Computed values

formula	symmetry	system	functional	remark	result	measured
delta′-Ti2N	I4_1/amd, no. 141	+1% isotropic strain within the (001) plane	GGA-PBEsol	-	near-Fermi-level density of states (DOS, window half-width ≈ 0.2 eV) 0.437 states/eV per atom; energy relative to the unstrained structure 3.640 meV/atom; direction-averaged in-plane stress σ_ip (positive for tension) 4.593 GPa	-
LiZnBiF6	P3, no. 143	-	SevenNet-0 (machine-learned potential)	-	bulk modulus B 29 GPa	-
MoAs2	C2/m	+6.75% shear strain between [001] and [010]	r²SCAN	without LO-TO splitting	highest-frequency Γ mode without LO–TO splitting 306 cm⁻¹	-
Pb2ZrTiO6	Cm, no. 8	-	HSE	-	V/N 14 A^3/atom	-
RhGe2	Pnnm, no. 58	-	PBEsol+DMFT	-	highest long-lived on-site d-electron moment in the paramagnetic (PM) phase 0.000 μB; maximum equal-time d-shell moment 1.173 μB; quasiparticle mass enhancement 1.028	-
Ti2WIn	P4/mmm, no. 123	ε_[110] = +3%, uniaxial	TM	-	near-Fermi-level density of states (DOS, window half-width ≈ 0.2 eV) 0.614 states/eV per atom; Fermi-surface average of v_F 3.481 10⁵ m/s; energy relative to the unstrained structure 9.792 meV/atom; uniaxial stress (tension positive) 6.394 GPa	-
Au3Ag2	C2/m, no. 12	-1.2% isotropic strain within the (001) plane	MGGAC	-	calculated VBM–CBM gap 0.0 eV	-
RbKZn2F6	Fm-3m, no. 225	-	r²SCAN	-	mean κ_lat (T = 300 K) 2.834 W/m-K; mean κ_lat of the monoisotopic crystal at T = 300 K 2.843 W/m-K	-
InGa3PBi3	Pmm2	on the lattice of InGa3PSb3	r²SCAN	-	calculated VBM–CBM gap 0.0 eV	-
Zr2NiAl	Pmm2	-	HISS	-	V/N 18 A^3/atom	-
GdYIr3Ga	R3m, no. 160	external pressure of 4 GPa	GGA-PBEsol	without LO-TO splitting	highest-frequency Γ mode without LO–TO splitting 292 cm⁻¹	-
La2HfN	Immm, no. 71	-	rVV10	-	near-Fermi-level density of states (DOS, window half-width ≈ 0.2 eV) 0.910 states/eV per atom; Fermi-surface average of v_F 2.943 10⁵ m/s	-
Cu3Al	P6_3/mmc, no. 194	-	HISS+SOC	-	near-Fermi-level density of states (DOS, window half-width ≈ 0.2 eV) 0.257 states/eV per atom	-
La6LuScO2	Fm-3m, no. 225	(001) plane strained biaxially by +1%, remaining dimensions unchanged	r²SCAN	-	calculated VBM–CBM gap 0.0 eV	-
NbC	P-62m	-	WC	-	near-Fermi-level density of states (DOS, window half-width ≈ 0.4 eV) 0.639 states/eV per atom	-
NaTlS	P4/nmm, no. 129	-	r²SCAN+rVV10	-	formation energy per atom -0.8 eV/atom	-
YRhIn2	Cmcm	-	HSE	-	bulk modulus B 95 GPa	-
BaSr2CaS4	Cmmm, no. 65	-	r²SCAN+D4	-	average electronic part of the relative permittivity 4.418; isotropically averaged refractive index n(λ → ∞) 2.102	-
Ta6BSi2	P-62m	-	r²SCAN+rVV10	-	formation energy per atom -0.5 eV/atom	-
InB5P4As2	P3m1, no. 156	-	HSE	without LO-TO splitting	highest-frequency Γ mode without LO–TO splitting 809 cm⁻¹	-
V3Mn	P4/mmm, no. 123	-	HSE	-	bulk modulus B 234 GPa	-
LaRh2B2P	I4/mmm	-	r²SCAN+D3(BJ)-ATM	-	formation energy per atom -0.7 eV/atom	-
Li2O	Fm-3m	+0.8% biaxial strain in the (110) plane	HSE06+BSE	-	lowest direct exciton binding energy 0.953 eV; lowest bright exciton energy 6.099 eV; 589 nm refractive index with excitonic contributions included 1.814	unstrained Li2O (cubic, Fm-3m): refractive index = 1.644 (at 589 nm, 298 K)
BiSeBr	P6_3mc, no. 186	+1.5% isotropic strain within the (0001) plane	HSE06+D3	-	a-axis length 4.196 angstrom; c 12.94 angstrom; density 6.194 g/cm^3; ⟨d_NN⟩ 2.916 angstrom; shortest Bi nearest-neighbour distance 2.843 angstrom; maximum first-shell bond length around bismuth 3.063 angstrom	unstrained BiSeBr (Pnma): density = 6.94 g/cm³ (298 K, X-ray)